Calculated properties

Q: What does rev-vdW-DF2 give for F adatom on Rh(111) precovered with 4.0 I atoms per nm² (1.01 nm² cell)?
A: The shortest bond from adsorbate F to surface Rh is 1.98 Å.